We ran DFT (PBEsol) on a (0001) film of SiO2 (about 13 Å thick, with S for the outermost O) and found that its ionisation energy is 7.14 eV.
When Fe substituting for Ti in BaTiO3 in Pmm2 (under -3% of biaxial strain in the (100) plane, 1 in 8) is calculated with DFT (PBEsol), the total spin moment per cell is 4 μB and the largest atomic spin magnetic moment is 2.828 μB.